Sr3ZrTiRuO9 (space group P3m1), La substituting for Sr (site 2 of 3), 11.1% La | HSEsol | net spin moment of the cell: 5 μB | largest spin moment on one atom: 1.013 μB
Hf₄ZrTi₃S₁₆ (space group P3̄m1, no. 164) | r2SCAN+D3(BJ) | mean electron mass: 0.76 electron masses